compound  symmetry  functional  shear modulus G [GPa]  E-modulus [GPa]
ZrFe2Si2  I4/mmm, no. 139  r2SCAN  82  210
NaGaSn7  P31, no. 144  r2SCAN+rVV10  22  57
FeOCl  Pmmn  r2SCAN+U  21  51
ZrTi5C3  C2/m, no. 12  r2SCAN  106  267
Ba8Mn8O21  C2, no. 5  r2SCAN  72  178
HfVO3  R3c, no. 161  r2SCAN+U  77  203
BaMg3Cd2Bi4  P-3m1, no. 164  r2SCAN  16  43
Mn3Ru  Immm, no. 71  r2SCAN  57  150
Cr2ZnN  P63/mmc, no. 194  r2SCAN  104  249
Mg2Sn3O8  P63mc  r2SCAN  63  163
Ca6AuO8  I4/mmm  r2SCAN  65  163
ScMnC2  Amm2  r2SCAN  101  248
B3C3N2  P-4m2, no. 115  r2SCAN  393  876
YNiO3  P21/c  r2SCAN+U  88  229
CrTa2S2  I4/mmm, no. 139  r2SCAN  41  103
BaBe4O5  C2  r2SCAN  86  217
NaMg5Ni2O8  Immm, no. 71  r2SCAN+U  109  267
Li2AuF6  P42/mnm  r2SCAN  18  47
SmPt3Al9  R32, no. 155  PBEsol  78  193
Ti3Mn3GeSi2  Pnma  r2SCAN  93  223
Mo2FeB2  P4/mbm, no. 127  r2SCAN  187  461
CaYMnZrO6  Cc, no. 9  r2SCAN  73  190
LiAlMo4O8  F-43m  r2SCAN+U  51  137
ZrTa3B6  Amm2  r2SCAN  227  539
ScFeSi  Pnma, no. 62  r2SCAN  70  173
Zn2BeN2  P63/mmc, no. 194  r2SCAN  98  246
Pb9Ti5O28  P-1, no. 2  r2SCAN+U+rVV10  63  168
MnScO3  R3m  r2SCAN  62  168
Cu2Mn3Te4  I-42m  r2SCAN+rVV10  20  53
SrCoRh  P4/nmm  r2SCAN  25  65
Cs7KTl4Mn4Br12Cl12  C2, no. 5  r2SCAN+rVV10  8  22
Li3HTeO5  P-1, no. 2  r2SCAN  37  92